Computed values

We ran r²SCAN on Ce:Hf$_{0.5}$Zr$_{0.5}$O$_2$ in the antipolar Pbca phase, 37.5 cation% Ce (cell and ions relaxed to zero stress, single Ce$_{12}$Hf$_{10}$Zr$_{10}$O$_{64}$ SQS cell) and found that its min(a$_{pc}$, b$_{pc}$, c$_{pc}$) is 5.225 Å, its b$_{pc}$ (a$_{pc}$ ≤ b$_{pc}$ ≤ c$_{pc}$) is 5.237 Å and its pseudocubic long-axis length is 5.346 Å.
When thermal ALD of Ir on Ir(111) from Ir(Me-amd)(CO)2, then chd (doses: 10 Pa for 2 s then 100 Pa for 10 s, with 5 s purges, Me-amd: N,N'-dimethylacetamidinate, chd: 1,3-cyclohexadiene) is calculated with a mean-field microkinetic model on r²SCAN+rVV10//rev-vdW-DF2 (worse than guessing on published processes) (remark: this model missed its lab check; the model has no sink for the precursor's carbon, so any that stays limits growth; near this end, may be a numerical spike; near this end, the cycles swing, perhaps falsely, and their mean is taken), the lower limit of the ALD temperature window (scanned from 50 to 400 °C) is 125 °C.
We ran rev-vdW-DF2 on *CH$_3$N(CH$_2$)NH$_2$ + *O → *CH$_3$N(CH)NH$_2$ + *OH on Ru(0001) (remark: not checked against measurements) and found that its ΔE$_r$ (each adsorbed species calculated separately) is 0.56 eV.
When the recoil ejection of F from the surface of clean Si(100)-p(2×2) (buckled dimers) + 5.1 HF/nm² (outward normal impulse on an outermost fluorine atom bound to 1 surface silicon atom, 1.18 nm² simulation cell at 0 K) is calculated with r²SCAN molecular dynamics (remark: this method missed its lab check on differences between elements' cohesive energies; from the kinematics of one elastic head-on hit from behind, so not a sputtering threshold), the kinematic minimum of the He ion energy for producing the threshold recoil is 13.3 eV, the kinematic minimum of the Ne ion energy for producing the threshold recoil is 7.66 eV, the kinematic minimum of the Ar ion energy for producing the threshold recoil is 8.76 eV, the kinematic minimum of the Kr ion energy for producing the threshold recoil is 12.7 eV, the kinematic minimum of the Xe ion energy for producing the threshold recoil is 17.3 eV and the electron beam energy at the knock-on threshold is 62.5 keV.
When a Ga atom (neighbours O at 1.86, 1.92, 1.93 and 2.20 Å; H at 1.59 Å; nearest metal Zn at 2.94 Å; 1.59 Å from the defect) at interstitial H (charge -1; as H on metal; nearest metals Ga at 1.6 Å, Zn at 2.3 Å, Zn at 2.5 Å, In at 3.1 Å and Ga at 3.1 Å) in InGaZnO$_4$ (amorphous, quench rate = 270 K/ps) is calculated with HSE06 on r²SCAN geometries (remark: such values missed their lab check; a learned potential made the glass; usually not the lowest form at this charge), the ⁷¹Ga quadrupole coupling C_Q (eQV_zz/h) is -26.4 MHz and the quadrupolar asymmetry parameter η$_Q$ is 0.55.
We ran HSE06-D3(BJ)//r²SCAN+rVV10 on the reaction O-H* + O-Hf(NEtMe)3* → (O)2Hf(NEtMe)2* + HNEtMe (later ligand exchange; following O-H* + Hf(NEtMe)4 → O-Hf(NEtMe)3* + HNEtMe; the grafted Hf is bonded to one O and one OH of the surface) on hydroxylated hexagonal La2O3(0001), with 10.0 OH per nm² (1.20 nm² cell) (remark: r2SCAN+rVV10 missed its lab check on barriers) and found that its activation barrier is 0.26 eV, its activation energy of the reverse reaction starting from the adsorbed products is 0.71 eV and its ΔE‡_overall, largest rise from any state to a subsequent one, desorption step included is 0.84 eV.
When the reaction Al(CH3)ClF* → Al(CH3)Cl* + F* on Al-terminated Al3Ta(110) is calculated with RPBE//rev-vdW-DF2 (remark: this method puts whole depositions too far uphill), the ΔE$_r$ (each adsorbed species calculated separately) is 0.64 eV.
When the band of the symmetric N-H stretch of NH2 bonded to Hf and Si (one mode per cell) at the reacting site after the step N-H* + HfCl4 → N-HfCl3* + HCl on NH$_2$-functionalized (101) face of α-cristobalite SiO$_2$ (4.9 groups/nm²) (cell covering 1.6 square nanometres) is calculated with rev-vdW-DF2 (remark: one of several forms of this termination; the product may have lower forms), the average length of the stretching bonds is 1.035 Å.
When H⁻ production by DEA to gas-phase VH$_3$ with VH$_2$ as the neutral fragment is calculated with r²SCAN-D4//ωB97X-D3(BJ) (remark: not checked against measurements), the thermochemical threshold at 0 K is 1.63 eV.
We ran rev-vdW-DF2 on the TaN(10$\bar{1}$1) surface reaction TaBr$_3$* → TaBr$_2$* + Br* (ε phase, N-terminated slab) and found that its Ta-Br bond length in the transition state (breaking bond) is 3.30 Å, its abs(ν$_{imag}$) at the TS, rigid slab is 64 cm⁻¹, its net atomic Bader charges summed over the adsorbate in the transition state is -0.31 e and its ΔZPE‡ (forward) is -0.01 eV.
We ran r²SCAN on wurtzite ZnO, 180° domain wall, (11$\bar{2}$0) wall plane (armchair IDB, -1% biaxial strain in the c-plane) (remark: not checked against measurements) and found that its domain wall energy per unit area is 205.9 mJ/m², its areal energy barrier for rigid domain-wall motion by one step is 151.2 mJ/m² and its polarization change across the domain wall is 178.0 μC cm⁻².
We ran PBE0-D3(BJ)//ωB97X-D3(BJ) on the gas-phase ligand exchange Cu(Me-amd) + SiH3N(CH3)2 → Cu(N(CH3)2) + SiH3N(C(CH3)(NCH3))(CH3) (Me-amd: N,N'-dimethylacetamidinate) (remark: not checked against measurements) and found that its ΔH$_{rxn}$ at 298 K is 67.3 kJ mol⁻¹.